Q: What does DFT-r2SCAN give for tetragonal Eu₂BrClF₂ (P4mm) (for T = 600 K)?
A: The lattice contribution to the thermal conductivity is 1.1 W/(m·K), the κ_L (isotopically pure) is 1.1 W/(m·K), the lattice thermal conductivity including grain-boundary scattering (100 nm grains) is 0.93 W/(m·K), the lattice contribution to the thermal diffusivity is 0.53 mm²/s, the C_V/V is 1.99 MJ/(m³ K) and the heat-capacity-weighted anharmonic phonon linewidth as a percentage of frequency is 6.4.

Task: estimate the DFT-HSE06 result for the N 1s photoelectron line of γ-tantalum oxynitride.
Answer: core-level-to-VBM binding energy difference 393.64 eV

Q: What does DFT-r2SCAN give for NaLiSe (Pnma) (at 300 K)?
A: The median free path of the heat carriers is 13 nm, the median phonon group velocity (heat-carrying modes) is 2.1 km/s and the median phonon scattering time for heat-carrying modes is 6.9 ps.

Task: estimate the r2SCAN+rVV10 and r2SCAN result for r-BN (R3m) (remark: signs depend on the cell's orientation).
Answer: piezoelectric matrix element d15 (strain-charge form) 1.7 pC/N, piezoelectric matrix element d22 (strain-charge form) -0.5 pC/N, piezoelectric matrix element d31 (strain-charge form) 0.0 pC/N and piezoelectric matrix element d33 (strain-charge form) -3.4 pC/N

Q: What does DFT-r2SCAN give for CdZnGe2P4 (I-4)?
A: The powder SHG coefficient is 93.8 pm/V, the maximum SHG coefficient d for parallel pump and harmonic polarizations is 128 pm/V and the nonlinear optical Miller delta δ_M is 0.100 pm/V.

Task: estimate the r2SCAN with spin–orbit coupling result for holes in BaP2O6 (P212121) (remark: The holes are so heavy that they may hop rather than move in bands, which the calculation assumes).
Answer: thermopower at 300 K for a doping level of 1e+18 cm⁻³ 741 μV K⁻¹, thermopower at 300 K for a doping level of 1e+19 cm⁻³ 542 μV K⁻¹, thermopower at 300 K for a doping level of 1e+20 cm⁻³ 346 μV K⁻¹ and thermopower at 300 K for a doping level of 1e+21 cm⁻³ 160 μV K⁻¹

Q: What does r2SCAN+U give for rhombohedral Ni₄BaO₈ (R3̄m) (remark: without LO-TO splitting)?
A: The highest-frequency Γ mode without LO–TO splitting is 650 cm⁻¹.

Task: estimate the DFT-r2SCAN result for h-terbium indate (for T = 600 K).
Answer: upper cut-off frequency enclosing 50% of the integrated spectral thermal conductivity κ(ω) 50 cm⁻¹ and upper cut-off frequency enclosing 90% of the integrated spectral thermal conductivity κ(ω) 121 cm⁻¹

Q: What does r2SCAN+rVV10 give for cubic Ca₃PI₃ (I4₁32)?
A: The phonon cutoff frequency is 304 cm⁻¹, the highest Γ-point LO phonon wavenumber is 304 cm⁻¹, the first moment of the normalized phonon density of states is 137 cm⁻¹, the equivalent Debye temperature for the first phonon frequency moment is 263 K, the max. phononic bandgap width is 12 cm⁻¹ and the ZPVE is 25.5 meV atom⁻¹.

Task: estimate the DFT-r2SCAN result for tetragonal ordered Hg₀.₅Zn₀.₅O (I4̄2d) (remark: has imaginary modes; without LO-TO splitting).
Answer: highest-frequency Γ mode without LO–TO splitting 531 cm⁻¹

Q: What does PBEsol on HSE06 bands give for electrons in MgS (F-43m)?
A: The carrier drift mobility (300 K) is 230 cm2/V·s, the weighted carrier mobility at 300 K is 31 cm2/V·s, the diffusivity D (T = 300 K) is 5.9 cm²/s, the τ_m(300 K) is 36 fs, the percent of resistivity from LA and TA phonons (rounded to the nearest 5%) is 15 and the m*_cond(300 K) is 0.28 m0.

Q: What does r2SCAN with spin–orbit coupling give for triclinic Pb₂Se₅ (P1) (remark: The undoped crystal's own electrons and holes change the coefficient by 10 μV/K or more up to 10¹⁸ per cm³ at 300 K, up to 10¹⁹ at 600 K and up to 10²⁰ at 900 K, and the second set's often at heavier doping and lower temperature too. Those values, of which some even have their sign reversed, hang on the gap, and on giving electrons and holes the same relaxation time. r2SCAN usually makes a gap too narrow. HSE06 gives these bands a gap of 0.59 eV)?
A: The intrinsic thermopower along the most conductive direction at 300 K is -360 μV K⁻¹, the intrinsic thermopower along the most conductive direction at 600 K is -270 μV K⁻¹, the intrinsic thermopower along the most conductive direction at 900 K is -225 μV K⁻¹, the intrinsic Seebeck coefficient along the second most conductive axis at 300 K is 318 μV K⁻¹, the intrinsic Seebeck coefficient along the second most conductive axis at 600 K is 94 μV K⁻¹ and the intrinsic Seebeck coefficient along the second most conductive axis at 900 K is 155 μV K⁻¹.

Q: What does DFT-r2SCAN give for monoclinic SrLiBO₃ (P2₁/c)?
A: The root mean square displacement (RMSD) of B along the crystallographic a axis at 298 K is 0.088 Å, the √⟨u_b²⟩ of B at 298 K is 0.078 Å, the B c-axis RMS displacement at 298 K is 0.083 Å, the root mean square displacement (RMSD) of O along the crystallographic a axis at 298 K is 0.109 Å, the √⟨u_b²⟩ of O at 298 K is 0.092 Å and the O c-axis RMS displacement at 298 K is 0.099 Å.

Q: What does r2SCAN+U give for cubic Mn₂Hg₂SF₆ (Fd3̄m) (remark: has imaginary modes; without LO-TO splitting)?
A: The highest-frequency Γ mode without LO–TO splitting is 430 cm⁻¹.

Q: What does HSE06 with spin–orbit coupling give for hexagonal Cu₃Pt₉B₅ (P6̄2m)?
A: The Seebeck coefficient S of the undoped material at 300 K is -12 μV K⁻¹, the Seebeck coefficient S of the undoped material at 600 K is -19 μV K⁻¹ and the Seebeck coefficient S of the undoped material at 900 K is -23 μV K⁻¹.

Task: estimate the r2SCAN+rVV10 and r2SCAN result for rhombohedral ordered Ba₀.₅Sr₀.₅Te (R3̄m).
Answer: Fröhlich polaron constant α of conduction electrons 1.57, electron polaron binding energy 30 meV, e⁻ polaron eff. mass 0.51 m0, Fröhlich coupling constant α for holes 1.78, polaronic binding energy of a hole 34 meV and m_pol (holes) 0.74 m0